Computed values

r2SCAN meta-GGA predicts that Y3IrAl3Ge2 (space group No. 189) has an average Bader charge of Y of 1.61 e, an average Bader charge of Ir of -4.34 e, an average Bader charge of Al of 1.36 e and an average Bader charge of Ge of -2.28 e.
r2SCAN meta-GGA gives GeSi15 (space group No. 1) a dE_g/dP of -16.9 meV/GPa, a calculated bandgap volume deformation potential αV of 1.61 eV and a modulus of hydrostatic compression of 95.5 GPa.
r2SCAN meta-GGA gives Ag2ZrAl (space group Fm-3m) a reflectance trough wavelength of 420 nm and a reflectivity at the dip wavelength of 39 %.
r2SCAN meta-GGA gives Y2FeIr4B4 (space group No. 69) an elastic modulus c11 of 479 GPa, an elastic modulus c12 of 100 GPa, an elastic modulus c13 of 119 GPa, an elastic modulus c22 of 319 GPa, an elastic modulus c23 of 153 GPa and an elastic modulus c33 of 448 GPa.
r2SCAN meta-GGA predicts that CoGaSn (space group No. 12) has an average Bader charge of Co of -0.45 e, an average Bader charge of Ga of 0.13 e and an average Bader charge of Sn of 0.32 e.
r2SCAN meta-GGA predicts that MgPdAgIn (space group F-43m) has a reflectance trough wavelength of 540 nm and a reflectivity at the dip wavelength of 18 %.
r2SCAN+rVV10 predicts that Cs2PbBr2F2 (space group No. 139) has a m* of holes parallel to the (001) plane of 0.69 mₑ.
r2SCAN meta-GGA gives the 119Sn Mössbauer spectrum of Sc3CoSn2 (space group Pnma) an average isomer shift relative to CaSnO3 or SnO2 of 1.71 mm/s.
r2SCAN meta-GGA gives GeTe2O6 (space group C2/c) an incompressibility of 13 GPa.
r2SCAN meta-GGA predicts that Fe3Ni3B2 (space group P21) has a Fe 3d contribution to N(EF) in states per eV per Fe atom of 0.65, a Ni 3d contribution to N(EF) in states per eV per Ni atom of 0.57 and a B 2p contribution to N(EF) in states per eV per B atom of 0.21.
r2SCAN+U+rVV10 predicts that HgWCl4 (space group No. 2) has a formation energy per atom of -0.93 eV atom⁻¹.
r2SCAN+rVV10 gives C24H14O4 (space group No. 2) a 2p-projected electron count per C site in the occupied bands of 2.7, a DOS-weighted average of E − E_VBM over occupied C 2p states of -4.84 eV, a 1s-projected electron count per H site in the occupied bands of 0.7, a DOS-weighted average of E − E_VBM over occupied H 1s states of -5.61 eV, a 2p-projected electron count per O site in the occupied bands of 4.6 and a DOS-weighted average of E − E_VBM over occupied O 2p states of -3.66 eV.
HSE06 hybrid DFT predicts that K4OsO5 (space group No. 5) has a calculated band-gap energy of 2.56 eV.
r2SCAN meta-GGA predicts that Ba2BiV2O7(PO4) (space group P21/c) has a conduction-band effective mass of 5.10 mₑ.
r2SCAN+U predicts that Na3CeI6 (space group C2) has a 5d-projected electron count per Ce site in the occupied bands of 1.7, a 4f-projected electron count per Ce site in the occupied bands of 1.2, a DOS-weighted average of E − E_VBM over occupied Ce 4f states of -0.07 eV, a 5p-projected electron count per I site in the occupied bands of 5.5 and a DOS-weighted average of E − E_VBM over occupied I 5p states of -1.49 eV.
r2SCAN shifted to the HSE06 gap with spin–orbit coupling predicts that Rb2PbP4O12 (space group No. 82) has a photon energy hν at the 1 per micron onset of direct absorption of 5.63 eV, a calculated offset of the absorption onset above the band gap of 0.03 eV, a photon energy hν at the 10 per micron onset of direct absorption of 5.84 eV, a linear absorption coefficient (direct transitions, 589 nm) of 0.00 per μm and a maximum theoretical PV efficiency for a 0.5-micrometer-thick absorber (direct absorption only) of 0.0 %.